Simulation summary

[r²SCAN] TaMo₂ (I4/mmm): shear modulus = 116 GPa, Young's modulus = 301 GPa
[r²SCAN] In₃₁TaS₃₂ (Cm): formation energy = -0.7 eV per atom
[r²SCAN] CuAl2-type Ta₂Ni (111) (I4/mcm), NSP calculation: surface energy = 3.0 J/m²
[GLLB-SC] tetragonal SrMoO₄: calculated excess of the least direct gap over the band gap in GLLB-SC = 0.00 eV
[r²SCAN] Sc₆CoNi₂ (I4/mcm): bulk modulus = 82 GPa
[HSE06, as a correction to r2SCAN+rVV10] RbCd(NO3)Cl2 (P63/mmc), (11-20) surface: ionisation energy by HSE06 = 8.13 eV, electron affinity by HSE06 = 3.08 eV
[the study of doping limits (r2SCAN+rVV10, against HSE06's band edges)] AgMg₂GaTe₄ (I4̄2m): n-type doping limit below the conduction-band bottom = 0.76 eV, p-type doping limit above the valence-band top = 0.52 eV
[r2SCAN+rVV10] DyFeB (P4/nmm): volume = 16 Å³ per atom
[r²SCAN] GdCu₄Hg (110) (F4̄3m): work function = 4.2 eV
[r²SCAN] Nd₂Fe₁₂P₇ (P6̄) (remark: 4f moments left out; the magnetic order is undecided): magnetic moment = 0.0 μB per atom
[r²SCAN] Zr₂Ni₃Si (101̄2) (P6₃/mmc) (remark: on (10−12), nearest to Ni and Zr): barrier to splitting adsorbed H2O in r2SCAN = 0.24 eV, transition-state energy for splitting H2O in r2SCAN = -0.89 eV, energy of H2O's fragments side by side in r2SCAN = -3.06 eV
[r²SCAN] Cd₅OS₄ (I4̄m2): volume = 23 Å³ per atom
[r2SCAN+rVV10] ordered In₀.₂Ga₀.₈Sb (R3m): density = 5.61 g/cm³, energy above competing phases = 15 meV/atom, cohesive energy = 3.07 eV/atom
[PBEsol] PrAl2Si2 (P-3m1), (10-13) surface: surface energy = 1.0 J/m²
[r²SCAN] Sr₂ErBiO₆ (001) (P2₁/c) (remark: from the mean of two faces 1.3 eV apart; about 1.3 eV more on a face of like energy; 4f levels left out): semilocal electron affinity = 2.37 eV, semilocal ionisation energy = 5.33 eV
[r²SCAN] Zr₅BN₄ (001) (I4/m) (remark: on (001), N next to Zr, H to B and Zr): barrier to splitting adsorbed NH3 in r2SCAN = 0.74 eV, energy of NH3's fragments side by side in r2SCAN = -1.04 eV, transition-state energy for splitting NH3 in r2SCAN = -0.068 eV
[r2SCAN+D4] HoTe₃ (Cmcm): shear modulus = 23 GPa, Young's modulus = 59 GPa
[r²SCAN] monoclinic LaTaO₄, neutral missing oxygen atom (V_{O}), in the oxygen-rich limit: formation energy = 6.5 eV
[r²SCAN] Sm₃Hg₅In (101̄0) (P6₃/mcm) (remark: on (10−10), next to Sm): barrier to splitting gaseous H2 in r2SCAN = 0.088 eV
[r²SCAN] V5Si3 (I4/mcm): mean energy of a set of vacancies = 2.40 eV
[r²SCAN] Ta4Ga2C (Pbam): bulk modulus = 201 GPa
[r²SCAN] NaGe₃P₃ (Pmc2₁): density = 3.48 g/cm³, energy above competing phases = -20 meV/atom, cohesive energy = 3.49 eV/atom
[r²SCAN] HfZr₃N (Pmn2₁), gallium interstitial defect (Gaᵢ): binding energy of one added Ga atom = -1.07 eV, volume that one added Ga atom takes up = 22.0 Å³, change of the cell's net moment with one Ga atom added = 0.00 μB
[r2SCAN+rVV10] Fe₂Nb₅VSe₂₀ (Pm): exfoliation energy = 24.0 meV/Å², exfoliation energy without the dispersion term = 5.56 meV/Å²